First-principles data

r²SCAN with the gap of HSE06, with independent particles predicts that AgMg2GaSe4 in I-42m has a thin-film extinction coefficient (k) at λ = 532 nm of 0.00 and a Re(ñ) of the film at 532 nm of 2.55. r²SCAN with the gap of HSE06, with independent particles predicts that orthorhombic bismuth oxide (Bi2O3) in #56 has a thin-film extinction coefficient (k) at λ = 532 nm of 0.00 and a Re(ñ) of the film at 532 nm of 2.28. r²SCAN with the gap of HSE06, with independent particles gives rhombohedral lithium tantalum oxide (Li2Ta4O11) in #167 a thin-film extinction coefficient (k) at λ = 532 nm of 0.00 and a Re(ñ) of the film at 532 nm of 2.14. r²SCAN with the gap of HSE06, with independent particles gives tetragonal potassium lanthanum titanium oxide (K2La2Ti3O10) in #139 a thin-film extinction coefficient (k) at λ = 532 nm of 0.00 and a Re(ñ) of the film at 532 nm of 2.17. r²SCAN with the gap of HSE06, with independent particles predicts that spinel HgIn2S4 has a thin-film extinction coefficient (k) at λ = 532 nm of 0.26 and a Re(ñ) of the film at 532 nm of 2.98. r²SCAN with the gap of HSE06, with independent particles predicts that tetragonal strontium titanium oxide (Sr4Ti3O10) in #139 has a thin-film extinction coefficient (k) at λ = 532 nm of 0.00 and a Re(ñ) of the film at 532 nm of 2.24. r²SCAN with the gap of HSE06, with independent particles gives orthorhombic Ga2GeMgN4 in #31 a thin-film extinction coefficient (k) at λ = 532 nm of 0.00 and a Re(ñ) of the film at 532 nm of 2.23. r²SCAN with the gap of HSE06, with independent particles gives orthorhombic calcium bismuth oxide (CaBi4O9) in #36 a thin-film extinction coefficient (k) at λ = 532 nm of 0.24 and a Re(ñ) of the film at 532 nm of 2.71.